Calculated properties

Ru(0001) surface with a 1/4 ML p(2×2) oxygen adlayer in hcp hollow sites, Si atom (in H4NSi3; bonded to 2 H and N, and to Ru of the surface) of reacted trisilylamine (split into H4NSi3 (on O and Ru) and 5 × H (on Ru)), θ = 0.99 nm⁻² by RPBE ΔSCF on r2SCAN+rVV10 geometries (remark: not checked against measurements; other products may be lower) → vacuum-referenced Si 2p3/2 BE shift (adsorbate-free substrate's work function added) from the gas-phase SiH₃(NSi₂H₆) value for Si with bonds to 3 H and N -2.38 eV
dried a-SiO₂ slab with a free OH coverage of 1.4 nm⁻² and strained Si exposed at the surface, Si atom (bonded to O and 3 C) of intact adsorbed SiMe3(OMe), θ = 0.69 nm⁻² by PBEsol ΔSCF on r2SCAN+rVV10 geometries (remark: not checked against measurements; one small patch, and a learned potential made the glass; the surface is metastable, as it has a lower form) → core-level Si 2p3/2 binding-energy shift (relative to Si bonded to O and 3 C in gaseous SiMe3(OMe)) 1.45 eV